interstitial O near the interface of amorphous HfO2 on amorphous InGaZn4O7, 3.3 Å into the amorphous InGaZn4O7 from interface 1, bonded to 1 O + 2 Zn at charge 0, bonded to 1 Hf + 3 Zn at charge -2 | HSE (remark: one site in one model; a metastable level; the glass itself may hold the carrier; includes a wider rearrangement of the stack; the defect moves or rebonds away from this site; its depth differs with its charge; this method missed its lab check) | 0/-1 trap level above the valence band edge of amorphous InGaZn4O7: 1.75 eV | trap depth below the conduction band of amorphous InGaZn4O7, 0/-1 transition: 0.73 eV | 0/-1 trap level above the valence band edge of amorphous HfO2: 1.44 eV | trap depth below the conduction band of amorphous HfO2, 0/-1 transition: 4.11 eV
interstitial H near the interface of amorphous Al2O3 on amorphous InGaZn4O7, 4.5 Å into the amorphous Al2O3 from interface 1, bonded to 1 O at charge +1, bonded to 2 Al at charge -1 | HISS (remark: one site in one model; a metastable level in HSE06; the same calculation in HSE06 missed its lab check) | 0/-1 trap level above the valence band edge of amorphous InGaZn4O7: 2.46 eV